First-principles data

| Compound | Space group | System | Theory | Result |
|---|---|---|---|---|
| hexagonal Ni4HgGe (nickel mercury germanide) | P-6m2 | - | PET-OMat-S (machine-learned potential) | stiffness matrix element C44 8.52 GPa; Poisson's ratio (Hill) 0.439; polycrystalline longitudinal sound velocity 4.156 km s⁻¹; shear sound speed (polycrystalline) 1.373 km s⁻¹; ΘD (elastic) 197.3 K |
| monoclinic AsGa3P2 | Cc | (001) plane strained biaxially by -3%, remaining dimensions unchanged | PBEsol | mean nearest-neighbor separation 2.317 Å; d_min(Ga–first shell) 2.299 Å; longest Ga–X distance (X = first-shell neighbor) 2.401 Å |